Within harmonic transition-state theory on RPBE//rev-vdW-DF2, the reaction ZrCpCl2* → ZrCl2* + (Cp)* on Al-terminated D023-ZrAl3(110) (remark: only an estimate, as no saddle converged) is found to have a log10 k_fwd (s⁻¹) at 200 °C of -2.4, a log10 k_fwd (s⁻¹) at 300 °C of 0.5, a log10 k_fwd (s⁻¹) at 400 °C of 2.5 and a log10(k_rev/s⁻¹) at 300 °C, per site at unit coverages of 4.4.
H loss from adsorbed HCOOH to give COOH* and H* on Mo(110) after preadsorption of 2.3 C5H5 per nm² (surface cell area 1.75 nm²) was studied in harmonic transition-state theory on optB88-vdW//rev-vdW-DF2 (remark: the same calculation in rev-vdW-DF2 missed its lab check on clean surfaces' barriers; the barrier may be too high, as the path starts above the reactants' lowest state), where its log10 k_fwd (s⁻¹) at 200 °C equals 10.1.
the reaction CH3CCH* → CH2CCH* + H* on Hf/N-terminated HfN(100) was studied in harmonic transition-state theory on rev-vdW-DF2 (remark: this method missed its lab check on barriers), where its log10 k_fwd (s⁻¹) at 200 °C equals 1.8, its log10 k_fwd (s⁻¹) at 300 °C equals 3.6, its log10 k_fwd (s⁻¹) at 400 °C equals 4.9, its log10(k_rev/s⁻¹) at 300 °C, per site at unit coverages equals 0.0 and its base-10 logarithm of the reactive sticking coefficient at 300 °C equals 0.0.
Within harmonic transition-state theory on RPBE//rev-vdW-DF2, CH3CH2CHCH2* → CH3CHCHCH2* + H* on Ir(100) is found to have a log10 k_fwd (s⁻¹) at 200 °C of 8.9, a log10 k_fwd (s⁻¹) at 300 °C of 9.6, a log10 k_fwd (s⁻¹) at 400 °C of 10.0, a log10(k_rev/s⁻¹) at 300 °C, per site at unit coverages of 4.9 and a base-10 logarithm of the reactive sticking coefficient at 300 °C of -3.1.
CH3CH2OH* dissociation to CH3CHOH* + H* on Cl/Ru(0001) with 5.9 Cl atoms/nm² (surface cell area 1.02 nm²) was studied in harmonic transition-state theory on RPBE//rev-vdW-DF2, where its log10 k_fwd (s⁻¹) at 200 °C equals -0.1, its log10 k_fwd (s⁻¹) at 300 °C equals 2.0, its log10 k_fwd (s⁻¹) at 400 °C equals 3.5 and its log10(k_rev/s⁻¹) at 300 °C, per site at unit coverages equals 9.1.
Within harmonic transition-state theory on optB88-vdW//rev-vdW-DF2, the reaction Rh(C2H4)(Cp)* → Rh(C2H4)* + (Cp)* on Rh(100) (remark: the same calculation in rev-vdW-DF2 missed its lab check on barriers; a bond is so stretched that an adsorbate may be little more than its pieces; a pose with a barely broken bond is lower; the barrier may be far too high, as the path may not begin at the reactant's lowest pose) is found to have a log10 k_fwd (s⁻¹) at 200 °C of 5.7, a log10 k_fwd (s⁻¹) at 300 °C of 7.1 and a log10 k_fwd (s⁻¹) at 400 °C of 8.1.
Within harmonic transition-state theory on optB88-vdW//rev-vdW-DF2, Al(CH3CH(CH2)CH3)3(ad) + RuF5(ad) → Al(CH3CH(CH2)CH3)3F(ad) + RuF4(ad) on RuAl(110) (Al/Ru-terminated) (remark: the same calculation in rev-vdW-DF2 missed its lab check on barriers; close to its periodic image, so may depend on the cell's size; further bonds break past the saddle) is found to have a 200 °C forward rate constant per site at unit coverages, log10(k/s⁻¹) of 8.0, a 300 °C forward rate constant per site at unit coverages, log10(k/s⁻¹) of 8.7, a 400 °C forward rate constant per site at unit coverages, log10(k/s⁻¹) of 9.1 and a log10(k_rev/s⁻¹) at 300 °C, per site at unit coverages of -0.1.
Within harmonic transition-state theory on rev-vdW-DF2, Ta(CH3)3Cl2* scission to Ta(CH2)(CH3)2Cl2* + H* on Al-terminated Al3Ta (110) precovered by 17.2 H nm⁻² (surface cell area 1.4 nm²) (remark: this method missed its lab check on clean surfaces' barriers; the surface itself rearranges; the layer rearranges into a higher form than its reference, and a lower one may exist; the search may have missed a lower arrangement of the layer; may include a further rebuilding of the surface; a lower path may have been missed; may be too fast, as any rise to the separated fragments isn't counted) is found to have a log10 k_fwd (s⁻¹) at 200 °C of -2.3, a log10 k_fwd (s⁻¹) at 300 °C of 0.0, a log10 k_fwd (s⁻¹) at 400 °C of 1.7 and a log₁₀ of the reaction probability per gas-surface collision at 300 °C, without blocking by the layer of -13.1.
the reaction Mo((CH3)3CN)2(N(CH3)2)2* + H* → Mo((CH3)3CN)2(N(CH3)2)* + HN(CH3)2* on Mo/Si-terminated tetragonal MoSi2(110) was studied in harmonic transition-state theory on rev-vdW-DF2 (remark: this method missed its lab check on barriers), where its 200 °C forward rate constant per site at unit coverages, log10(k/s⁻¹) equals 2.7, its 300 °C forward rate constant per site at unit coverages, log10(k/s⁻¹) equals 4.8, its 400 °C forward rate constant per site at unit coverages, log10(k/s⁻¹) equals 6.2 and its log10(k_rev/s⁻¹) at 300 °C, per site at unit coverages equals -6.2.
Within harmonic transition-state theory on RPBE//rev-vdW-DF2, the reaction cyclo[C(CH3)(SiH)CHCHCHCH]* → cyclo[C(CH3)(Si)CHCHCHCH]* + H* on Si-terminated HfSi(210) (axes b < c < a) is found to have a log10 k_fwd (s⁻¹) at 200 °C of 7.3, a log10 k_fwd (s⁻¹) at 300 °C of 8.4, a log10 k_fwd (s⁻¹) at 400 °C of 9.2 and a log10(k_rev/s⁻¹) at 300 °C, per site at unit coverages of 10.9.
the surface reaction Ti(CH3CH(CH3)O)4(a) → Ti(CH3CH(CH3)O)3(a) + CH3CH(CH3)O(a) on Si-terminated C54-TiSi2(111) with a preadsorbed I density of 4.4 nm⁻² (surface cell area 1.82 nm²) was studied in harmonic transition-state theory on r²SCAN+rVV10//rev-vdW-DF2 (remark: the same calculation in rev-vdW-DF2 missed its lab check on clean surfaces' barriers; the surface itself rearranges; the layer rearranges into a higher form than its reference, and a lower one may exist; only an estimate, as no saddle converged; may be too fast, as any rise to the separated fragments isn't counted), where its log10 k_fwd (s⁻¹) at 200 °C equals -0.7, its log10 k_fwd (s⁻¹) at 300 °C equals 1.0 and its log10 k_fwd (s⁻¹) at 400 °C equals 2.2.
Within harmonic transition-state theory on optB88-vdW//rev-vdW-DF2, the conversion of adsorbed CCHCH2CHC and adsorbed oxygen into adsorbed CCHCHCHC and adsorbed OH on Pt(111) (remark: the same calculation in rev-vdW-DF2 missed its lab check on barriers) is found to have a 200 °C forward rate constant per site at unit coverages, log10(k/s⁻¹) of -0.9, a 300 °C forward rate constant per site at unit coverages, log10(k/s⁻¹) of 1.6, a 400 °C forward rate constant per site at unit coverages, log10(k/s⁻¹) of 3.3 and a log10(k_rev/s⁻¹) at 300 °C, per site at unit coverages of 0.5.
the SiBr2I2* → SiBr2I* + I* elementary reaction on Si-terminated ZrSi2 ((021) facet, axes c < a < b) was studied in harmonic transition-state theory on r²SCAN+rVV10//rev-vdW-DF2 (remark: the same calculation in rev-vdW-DF2 missed its lab check on barriers), where its log10 k_fwd (s⁻¹) at 200 °C equals 12.0, its log10 k_fwd (s⁻¹) at 300 °C equals 12.0, its log10 k_fwd (s⁻¹) at 400 °C equals 12.1, its log10(k_rev/s⁻¹) at 300 °C, per site at unit coverages equals -5.8 and its base-10 logarithm of the reactive sticking coefficient at 300 °C equals 0.0.
Within harmonic transition-state theory on r²SCAN+rVV10//rev-vdW-DF2, the reaction SiCl2OC(CH3)(CHC(CH3)(O))* → SiClOC(CH3)(CHC(CH3)(O))* + Cl* on Sc/Si-terminated ScSi(010) (axes c < a < b) (remark: the same calculation in rev-vdW-DF2 missed its lab check on barriers) is found to have a log10 k_fwd (s⁻¹) at 200 °C of 11.3, a log10 k_fwd (s⁻¹) at 300 °C of 11.6, a log10 k_fwd (s⁻¹) at 400 °C of 11.8 and a log10(k_rev/s⁻¹) at 300 °C, per site at unit coverages of 0.9.
Within harmonic transition-state theory on optB88-vdW//rev-vdW-DF2, the reaction AlH3(N(CH3)3)* → AlH3* + N(CH3)3* on Al-terminated θ-CuAl2(001) precovered with 21.9 Cu per nm² (surface cell area 1.46 nm²) (remark: the same calculation in rev-vdW-DF2 missed its lab check on clean surfaces' barriers; the surface itself rearranges; the layer rearranges into a lower form than its reference; an adsorbed state may be short-lived; it may split as it lands; the layer has a lower arrangement that the search missed; counts from the reactant's rearranged layer; the layer is metastable; may be too fast, as any rise to the separated fragments isn't counted) is found to have a log10 k_fwd (s⁻¹) at 200 °C of 6.1, a log10 k_fwd (s⁻¹) at 300 °C of 7.4 and a log10 k_fwd (s⁻¹) at 400 °C of 8.3.
Within harmonic transition-state theory on rev-vdW-DF2, the reaction Si2Cl6* → 2 SiCl3* on Co/Si-terminated CoSi(100) precovered with 1.9 (Cp) per nm² (surface cell area 1.56 nm²) (remark: this method missed its lab check on clean surfaces' barriers; the barrier may be far too high, as the path may not begin at the reactant's lowest pose; may be too fast, as any rise to the separated fragments isn't counted) is found to have a log10 k_fwd (s⁻¹) at 200 °C of -2.3, a log10 k_fwd (s⁻¹) at 300 °C of 0.3, a log10 k_fwd (s⁻¹) at 400 °C of 2.2 and a log₁₀ of the reaction probability per gas-surface collision at 300 °C, without blocking by the layer of -1.0.